{"formula": "(101) surface of α-cristobalite SiO2 with 4.9 Q³ silanols/nm²", "case": "gain peak (mostly the O-H stretch of weakly hydrogen-bonded OH bonded to Si; the higher in wavenumber of 2 such) in the infrared difference spectrum (after less before, reacting groups only, field normal to the surface, 20 cm-1 line width) of the step O-H* + HfI4 → O-HfI3* + HI, 1.6 nm² cell", "xc": "r2SCAN+rVV10", "remark": "such values missed their lab check in r2SCAN+rVV10; the product may have lower forms", "harmonic vibrational wavenumber ν̃ [1/cm]": 3713}
{"formula": "(2×1) reconstruction of clean Si(001)", "case": "band of the Ge-N stretch of NH2 bonded to Ge (mixed with the wag of NH2 bonded to Ge; one mode per cell) at the reacting site after the step NH3(g) → NH2* + H* (at neighbouring atoms of two dimers in one row (bare Ge and bare Ge)), 2.4 nm² cell", "xc": "rev-vdW-DF2", "remark": "the product may have lower forms", "harmonic vibrational wavenumber ν̃ [1/cm]": 546}
{"formula": "β-Si3N4(0001) with NH2 and NH coverages of 6.0 and 6.0 nm⁻²", "case": "band of the antisymmetric N-C stretch of CH3 bonded to N (one mode per cell) at the reacting site after the step N-Hf(NH2)(NMe2)2* + NH3 → N-Hf(NH2)2(NMe2)* + HNMe2 (earlier: Hf(NMe2)4 binds at N-H and loses NMe2 as HNMe2, then NH3 replaces the grafted group's NMe2 with NH2, releasing HNMe2), 1.5 nm² cell", "xc": "PBEsol", "remark": "such values missed their lab check in r2SCAN+rVV10; another conformer than in r2SCAN+rVV10; the product may have lower forms", "harmonic vibrational wavenumber ν̃ [1/cm]": 1181}
{"formula": "hydroxylated monoclinic HfO2(-111) with terminal and bridging OH densities of 2.3 and 2.3 nm⁻² respectively", "case": "band of the Hf-O stretch of O bonded to Hf and Si (mixed with the antisymmetric Hf-O stretch of O bonded to three Hf and Si; Si-O stretch of O bonded to three Hf and Si; one mode per cell) at the reacting site after the step O-H* + Si(nPr)Cl3 → O-Si(nPr)Cl2* + HCl, 1.3 nm² cell", "xc": "rev-vdW-DF2", "remark": "such values missed their lab check in r2SCAN+rVV10; the product may have lower forms", "harmonic vibrational wavenumber ν̃ [1/cm]": 597}